Simulation summary

formula & space group & method & remark & ΔE$_{mix}$ vs. Pa$\bar{3}$ PbO$_{2}$ and Pa$\bar{3}$ PbS$_{2}$ [meV atom⁻¹] \\
\hline
PbSO & P2$_{1}$3 & GGA-PBEsol & doubtful: the cell and its end members may not have kept one structure & 237.7 \\